RbLiCl2 in P4/nmm, (100) surface, 4.7 Å film; r2SCAN+rVV10; valence band maximum below the vacuum level: 6.88 eV
monoclinic Tl$_2$Cu$_2$HfS$_4$ in C2/m, (010) face, 7.4 Å film; r²SCAN; valence band maximum below the vacuum level: 5.12 eV
monoclinic Ga$_2$Al$_2$NP$_3$ in Cm, (010) face, 7.3 Å film; HISS; valence band maximum below the vacuum level: 6.31 eV
rhombohedral ScIn$_3$GaN$_5$ in R3m, (11-20) face, 6.9 Å film; PBEsol; valence band maximum below the vacuum level: 4.95 eV
Ge$_2$Bi$_2$Se$_5$, nanosheet; SCAN; valence band maximum below the vacuum level: 5.62 eV
rhombohedral hafnium(IV) sulfide (HfS$_2$) in R-3m, nanosheet, 2 layers; LDA; valence band maximum below the vacuum level: 6.36 eV
monoclinic Sr$_2$N$_2$Cl in C2/c, (010) face, 8.1 Å film; vdW-DF3-opt2; valence band maximum below the vacuum level: 2.26 eV
Bi3InS6 in P21/m, (010) surface, 4.0 Å film; LDA; valence band maximum below the vacuum level: 5.60 eV